Calculated properties

Crystal & System & Method & Remark & Segregation energy ΔE_seg from a bulk W substitutional site (negative if bound) [eV] \\
\hline
bcc W symmetric tilt Σ9 (114)/[11̄0] GB with Ru solute & substitutional at the most compressed W site, one solute per 0.85 nm² & r2SCAN & this method missed its lab check & -1.51 \\